Formula & Symmetry & System & Theory & Remark & Result \\
\hline
indium aluminum phosphide (In₅AlP₆) & Cm & +3% uniaxial strain along [001], other dimensions held & GGA-PBEsol & - & effective mass of electrons 0.06 m_e \\
sodium lithium niobium oxide (NaLiNb₂O₆) & R3 & at 3 GPa & MACE-MPA-0 (machine-learned potential) & - & volume per atom 11.6 Å³ per atom \\
ω-Ta & P6/mmm & - & GGA-PBE & without LO-TO splitting & top zone-centre optical mode 148 cm-1 \\
RuCuAl & I4mm & - & PET-OMat-S (machine-learned potential) & - & lowest q = 0 optical phonon frequency ν_opt (minus sign if imaginary) 180.6 cm-1 \\
intermetallic NbRh₂CuAl₈ & Cmmm & - & MACE-MPA-0 (machine-learned potential) & - & formation energy from the elements -0.33 eV per atom \\
intermetallic RuIrGa₂ & P4/mmm & - & PET-OMat-S (machine-learned potential) & - & C44 79.88 GPa; νH 0.315; longitudinal acoustic velocity (polycrystalline average) 5.015 km/s; transverse acoustic velocity vT in polycrystalline form 2.607 km/s; θD from the mean sound velocity 360.1 K \\
intermetallic CoNi₃Sn₄ & P2/m & - & GGA-PBEsol & - & D_calc 8.833 g/cc; average nearest-neighbor distance ⟨dNN⟩ 2.548 Å; a 5.058 Å; cell length b 3.904 Å; c-axis length 6.759 Å; angle between the a and c axes of the conventional cell 90.00 degrees \\
hafnium tantalum molybdenum carbide (HfTaMoC₃) & P3̄m1 & - & revTPSS & - & DOS near EF (about ±0.4 eV) 0.350 states/eV per atom \\